Ba2SrPbSe4 (P2/m) / r²SCAN / total (electronic + ionic) dielectric constant 23
zinc metatitanate (P-1), biaxially strained by +1% in the (001) plane / GGA-PBEsol / total (electronic + ionic) dielectric constant 20 [lab value: unstrained ZnTiO3 (R-3): static permittivity = 19 (ceramic, at 10 GHz)]
AlGa3P2Sb2 (C2), (100) plane strained biaxially by -3%, remaining dimensions unchanged / GGA-PBEsol (remark: doubtful) / total (electronic + ionic) dielectric constant 14
KAuSe2 (P4/mbm), -3% biaxial strain in the (100) plane / r2SCAN+D3(BJ) (remark: doubtful) / total (electronic + ionic) dielectric constant 9
LaBiO4 (C2/c) / GGA-PBEsol (remark: doubtful) / total (electronic + ionic) dielectric constant 18
Ba5Sb2P2 (Cc) / GGA-PBEsol (remark: doubtful) / total (electronic + ionic) dielectric constant 24
Li2Ta2SeS3 (P3m1) / r²SCAN / total (electronic + ionic) dielectric constant 14
Li3Cl2At (Imm2) / r²SCAN / total (electronic + ionic) dielectric constant 5